Computed values

When Cu2Ag2Rh3 (#107) is calculated with optB88-vdW, the density of states within about 0.2 eV of the Fermi level is 1.039 states/eV per atom.
We ran r2SCAN meta-GGA on HgNaBr3 (#221) and found that its density of states within about 0.2 eV of the Fermi level is 0.146 states/eV per atom.
We ran DFT-LDA on Zr2GeP3 (#115) and found that its density of states within about 0.2 eV of the Fermi level is 0.315 states/eV per atom.
When IrFeV4Ta2 (#6) is calculated with r2SCAN meta-GGA, the density of states within about 0.2 eV of the Fermi level is 0.629 states/eV per atom.
We ran HSE06 hybrid DFT on Nb5Ti2 (#12) (on the lattice of Ti2Mo5) and found that its density of states within about 0.2 eV of the Fermi level is 1.124 states/eV per atom.
When Sn6AuPd (#148) is calculated with DFT (PBEsol), the density of states within about 0.2 eV of the Fermi level is 0.424 states/eV per atom.
We ran r2SCAN-L on Ag3KS2 (#166) and found that its density of states within about 0.2 eV of the Fermi level is 0.085 states/eV per atom.
When InRhMg2 (#63) (+3.6% shear strain between [001] and [010]) is calculated with r2SCAN meta-GGA, the density of states within about 0.2 eV of the Fermi level is 0.405 states/eV per atom, the energy relative to the unstrained cell is 3.092 meV/atom and the shear stress is 1.441 GPa.
When LaZr2Ir2 (I4/mmm) is calculated with LDA (VWN), the density of states within about 0.2 eV of the Fermi level is 0.771 states/eV per atom.
When TaC (P63mc) (on the lattice of TaN) is calculated with DFT (PBEsol), the density of states within about 0.2 eV of the Fermi level is 0.745 states/eV per atom.
We ran HSE06 hybrid DFT on ZnHg2Sb2 (#156) and found that its density of states within about 0.2 eV of the Fermi level is 0.321 states/eV per atom.
When Mg6ZnGa2 (P-62m) is calculated with DFT-LDA, the density of states within about 0.2 eV of the Fermi level is 0.463 states/eV per atom.
We ran DFT-LDA on Lu4AsTe3 (#65) and found that its density of states within about 0.2 eV of the Fermi level is 0.408 states/eV per atom.
We ran TPSS on RuTiHf2 (#123) and found that its density of states within about 0.2 eV of the Fermi level is 1.286 states/eV per atom and its mean Fermi velocity is 2.935 10⁵ m/s.
When ordered Zr0.5Ti1.5CoGe (#6) is calculated with DFT (PBEsol), the density of states within about 0.2 eV of the Fermi level is 0.893 states/eV per atom.
When Al3CuPtNi (#25) (at 7.5 GPa) is calculated with LAK, the density of states within about 0.2 eV of the Fermi level is 0.395 states/eV per atom.
We ran r2SCAN meta-GGA on Zr2TaSb (P4/mmm) and found that its density of states within about 0.2 eV of the Fermi level is 0.514 states/eV per atom and its mean Fermi velocity is 4.497 10⁵ m/s.
We ran HSE06 hybrid DFT on Ni2Co5Cu (Cmmm) (on the lattice of Pt2Co5Cu) and found that its density of states within about 0.2 eV of the Fermi level is 0.281 states/eV per atom, its spin polarisation near the Fermi level is -14.44 % and its largest spin moment on one atom is 2.184 μB.
We ran DFT-LDA on CoAg2Cu2 (I4/mmm) (-1% biaxial strain in the (001) plane) and found that its density of states within about 0.2 eV of the Fermi level is 0.786 states/eV per atom, its spin polarisation near the Fermi level is -64.35 %, its largest spin moment on one atom is 1.395 μB, its orbital moment of the most magnetic element is 0.109 μB, its energy relative to the unstrained cell is 0.614 meV/atom and its mean in-plane stress, positive in tension is -0.884 GPa.
We ran r2SCAN+D3(BJ) on InGaNAs (Cm) and found that its density of states within about 0.2 eV of the Fermi level is 0.057 states/eV per atom.
We ran r2SCAN meta-GGA on Ca5PdAg4 (P4/mmm) (-0.5% uniaxial strain along [100]) and found that its density of states within about 0.2 eV of the Fermi level is 0.575 states/eV per atom, its energy relative to the unstrained cell is 0.031 meV/atom and its uniaxial stress, positive in tension is -0.219 GPa.
When ScAuIn5 (P4/mmm) (-2% uniaxial strain along [001]) is calculated with WC, the density of states within about 0.2 eV of the Fermi level is 0.445 states/eV per atom.
When ordered IrGa0.2Al0.8 (#123) is calculated with DFT-LDA, the density of states within about 0.2 eV of the Fermi level is 0.361 states/eV per atom.
When BaInP (P63/mmc) is calculated with DFT-LDA, the density of states within about 0.2 eV of the Fermi level is 0.479 states/eV per atom, the elastic constant C11 is 54.36 GPa, the elastic constant C12 is 59.70 GPa, the elastic constant C13 is 24.74 GPa, the elastic constant C33 is 60.65 GPa and the elastic constant C44 is 28.89 GPa.